Calculated properties

dried amorphous SiO2, with strained, exposed Si and 1.4 free OH per nm², C atom (bonded to 3 H and C; 1.8 Å above the adsorbate-free surface's top heavy atom) of intact adsorbed Hf(MeCp)2Me(OMe), coverage 0.69 per nm²
functional: r2SCAN ΔSCF on r2SCAN+rVV10 geometries
remark: its lab check passed, but had no case like this; one small patch, and a learned potential made the glass; the surface is metastable, as it has a lower form
binding energy Eb of the carbon 1s level with respect to the vacuum level of the surface without adsorbates (calibrated to one measured line): 290.46 eV

amorphous Ta2O5 with 4.7 OH per nm², C atom (in C6H18N3Ti; bonded to 3 H and N; one of 6 alike) of the adsorbed product of the step O-H* + Ti(NMe2)4 → O-Ti(NMe2)3* + HNMe2, coverage 0.79 per nm²
functional: HSE06 ΔSCF on r2SCAN+rVV10 geometries
remark: its lab check passed, but had no case like this; one small patch, and a learned potential made the glass; the surface is metastable, as it has a lower form; the product may have lower forms
binding energy Eb of the carbon 1s level with respect to the vacuum level of the surface without adsorbates (calibrated to one measured line): 290.05 eV

bare Rh(111) slab, C atom (bonded to H and 2 C, and to Rh of the surface; one of 2 alike) of intact adsorbed pyrrole, coverage 1.01 per nm²
functional: PBEsol ΔSCF on r2SCAN+rVV10 geometries
remark: its lab check passed, but had no case like this
binding energy of the C 1s photoemission line (zero at the Fermi level, calibrated using one measured line): 284.56 eV

Mo(110) surface with a 1/2 ML (2×1) oxygen overlayer in threefold sites, C atom (in C2H6N; bonded to 3 H and N; one of 2 alike) of the adsorbed product of the step Ti(NMe2)4 → Ti(NMe2)3* + NMe2*, coverage 0.89 per nm²
functional: PBEsol ΔSCF on r2SCAN+rVV10 geometries
remark: its lab check passed, but had no case like this; the product may have lower forms
binding energy of the C 1s photoemission line (zero at the Fermi level, calibrated using one measured line): 285.18 eV

pristine am-InGaZnO4 surface, C atom (in CH3; bonded to 3 H, and to In of the surface) of reacted ZnMe2 (split into CH3Zn (on O) and CH3 (on In)), coverage 0.86 per nm²
functional: HSE06 ΔSCF on r2SCAN+rVV10 geometries
remark: its lab check passed, but had no case like this; one small patch, and a learned potential made the glass; other products may be lower
binding energy Eb of the carbon 1s level with respect to the vacuum level of the surface without adsorbates (calibrated to one measured line): 289.69 eV

a-Si3N4 surface at coverages of 4.3 nm⁻² for NH2 and 4.3 nm⁻² for NH, C atom (bonded to 3 H and Al; one of 2 alike) of intact adsorbed AlMe2Cl, coverage 0.86 per nm²
functional: HSE06 ΔSCF on r2SCAN+rVV10 geometries
remark: its lab check passed, but had no case like this; one small patch, and a learned potential made the glass; the surface is metastable, as it has a lower form
binding energy Eb of the carbon 1s level with respect to the vacuum level of the surface without adsorbates (calibrated to one measured line): 287.10 eV

clean (010) face of orthorhombic NiSi (Pnma, shortest axis b), C atom (in C2H5; bonded to 2 H and C, and to Si of the surface) of reacted AlEt3 (split into C4H10Al (on Ni) and C2H5 (on Si)), coverage 0.89 per nm²
functional: PBEsol ΔSCF on r2SCAN+rVV10 geometries
remark: its lab check passed, but had no case like this; the thin slab distorts; the surface is metastable, as it has a lower form; other products may be lower
binding energy of the C 1s photoemission line (zero at the Fermi level, calibrated using one measured line): 283.91 eV

bare C54-TiSi2(001), C atom (in C4F5; bonded to 2 F and 2 C; one of 2 alike) of reacted octafluorocyclobutane (split into F (on Ti), C4F5 (on Ti) and 2 × F (on Si and Ti)), coverage 0.64 per nm²
functional: RPBE ΔSCF on r2SCAN+rVV10 geometries
remark: its lab check passed, but had no case like this; the thin slab distorts; the surface is metastable, as it has a lower form; other products may be lower
binding energy of the C 1s photoemission line (zero at the Fermi level, calibrated using one measured line): 288.84 eV

bare Cu(111) slab, C atom (bonded to 3 H and C; one of 3 alike) of intact adsorbed GaEt3, coverage 1.14 per nm²
functional: RPBE ΔSCF on r2SCAN+rVV10 geometries
remark: its lab check passed, but had no case like this
binding energy of the C 1s photoemission line (zero at the Fermi level, calibrated using one measured line): 284.00 eV

amorphous HfO2 bearing 6.7 OH groups per square nanometer, C atom (in C5H9O2; bonded to 2 O and C) of reacted tBuCOOH (split into C5H9O2 (on Hf) and H (on O)), coverage 0.84 per nm²
functional: HSE06 ΔSCF on r2SCAN+rVV10 geometries
remark: its lab check passed, but had no case like this; one small patch, and a learned potential made the glass; other products may be lower; less sure, as electrons probably drifted into a level that the hole pulls down
binding energy Eb of the carbon 1s level with respect to the vacuum level of the surface without adsorbates (calibrated to one measured line): 293.09 eV

clean RuAl(110) surface, C atom (bonded to 3 H and C) of intact adsorbed HNEtMe, coverage 1.00 per nm²
functional: PBEsol ΔSCF on r2SCAN+rVV10 geometries
remark: its lab check passed, but had no case like this
binding energy of the C 1s photoemission line (zero at the Fermi level, calibrated using one measured line): 284.86 eV

clean AlN(10-10) surface, C atom (bonded to 3 H and Al) of intact adsorbed AlMe2Cl, coverage 1.08 per nm²
functional: PBEsol ΔSCF on r2SCAN+rVV10 geometries
remark: its lab check passed, but had no case like this; at best metastable, as a reacted form is lower
binding energy Eb of the carbon 1s level with respect to the vacuum level of the surface without adsorbates (calibrated to one measured line): 288.81 eV

Ru(0001) with 1 ML of H in fcc sites, C atom (in C11H24N3Zr, which has no bond to the surface; bonded to H, 2 C and Zr; one of 5 alike) of reacted ZrCp(NMe2)3 (turned into C11H24N3Zr (with H from the slab, with no bond to the surface)), coverage 0.99 per nm²
functional: RPBE ΔSCF on r2SCAN+rVV10 geometries
remark: its lab check passed, but had no case like this; other products may be lower; the hole is probably overscreened in this small cell; a charge-transfer final state, so the main line may lie higher
binding energy of the C 1s photoemission line (zero at the Fermi level, calibrated using one measured line): 285.59 eV

gaseous isopropoxodimethylindium (InMe2(OiPr)), C atom (bonded to H, O and 2 C), isolated molecule
functional: PBEsol ΔSCF on r2SCAN+rVV10 geometries
remark: its lab check passed, but lacked some of these elements
C 1s core-electron binding energy (CEBE) relative to vacuum after calibration to a single measured line: 291.41 eV
shift in C 1s core ionisation energy relative to carbon attached to 4 H in CH4 gas: 0.57 eV

amorphous Al2O3 bearing 7.2 OH groups per square nanometer, C atom (bonded to 3 F and C; one of 2 alike) of intact adsorbed hexafluoroacetylacetone (enol), coverage 0.90 per nm²
functional: r2SCAN ΔSCF on r2SCAN+rVV10 geometries
remark: its lab check passed, but had no case like this; one small patch, and a learned potential made the glass; the surface is metastable, as it has a lower form; less sure, as electrons probably drifted into a level that the hole pulls down
binding energy Eb of the carbon 1s level with respect to the vacuum level of the surface without adsorbates (calibrated to one measured line): 297.95 eV

Si(100)-(2×1), with one Cl on each dimer atom, C atom (in C4H10Ga; bonded to 3 H and C; one of 2 alike) of reacted GaEt3 (split into C4H10ClGa (with Cl from the slab, with no bond to the surface) and C2H5 (on Si)), coverage 0.85 per nm²
functional: HSE06 ΔSCF on r2SCAN+rVV10 geometries
remark: its lab check passed, but had no case like this; other products may be lower
binding energy Eb of the carbon 1s level with respect to the vacuum level of the surface without adsorbates (calibrated to one measured line): 289.54 eV